formula	case	method	remark	result
interstitially dissolved H in the subsurface region of Al3Sc(111) terminated by Al and Sc	least strongly bound atom of the H adlayer (10.3 nm⁻², 9 per cell), lowest-energy site at a depth of 2.15 to 4.3 Å, other adatoms remaining on the surface	rev-vdW-DF2	-	max. host atom displacement (combined effect of all H in the cell) 0.22 Å; total strain energy of the substrate in the simulation cell, arising from all its H atoms 0.56 eV
transition state for diffusion of P into the Al-terminated γ-TiAl(110) surface	indices of the four-atom cell, 1.5 P atoms/nm², between its most stable site up to 2.15 Å deep and that 2.15 to 5 Å deep	rev-vdW-DF2	a whole plane shifted sideways, so it may depend on the slab's size	largest atomic displacement in the host lattice 0.85 Å; host deformation energy 3.29 eV
O in-diffusion saddle point for the Si termination of IrSi(011)	axes b < a < c, 1.3 O atoms/nm², between its most stable site on the surface and that up to 2.15 Å deep	rev-vdW-DF2	-	largest atomic displacement in the host lattice 0.92 Å; host deformation energy 2.36 eV
interstitially dissolved H in the subsurface region of CoSi(100) terminated by Co and Si	least strongly bound atom of the H adlayer (10.3 nm⁻², 8 per cell), lowest-energy site at a depth of 2.15 to 4.3 Å, other adatoms remaining on the surface	rev-vdW-DF2	metastable, as a structure with two adatoms bonded lies lower	max. host atom displacement (combined effect of all H in the cell) 0.14 Å; total strain energy of the substrate in the simulation cell, arising from all its H atoms 0.43 eV